When Al$_{2}$AmSi$_{2}$O$_{8}$ [No. 165] is calculated with r2SCAN, the magnetization M is 0.54 μ_B/atom.
When BaCoGa$_{4}$ [No. 51] is calculated with r2SCAN, the magnetization M is 0.00 μ_B/atom.